Calculated properties

| compound | symmetry | system | method | energy of the cheapest swap of two unlike atoms [eV] |
|---|---|---|---|---|
| Pt$_5$CoFe$_2$ | P4/mmm | elements: metals | r²SCAN | -0.09 |